DFT results

amorphous In-Ga-Zn-O (In:Ga:Zn = 2:2:1), In atom (bonded to 6 O at 2.11 to 2.45 Å), defect-free, melt-quenched sample 4 | r2SCAN with semicore states (remark: such values missed their lab check, which had only other elements; a learned potential made the glass; the sign means little, as η is near 1) | ¹¹⁵In nuclear quadrupole coupling constant (C_Q): -163 MHz